DFT results

With MACE-MPA-0 (machine-learned potential), we obtain for Ga2BAs3 [Cmc21] a ΔH_mix relative to BAs (P63mc) and GaAs (P63mc) of 144.8 meV/atom.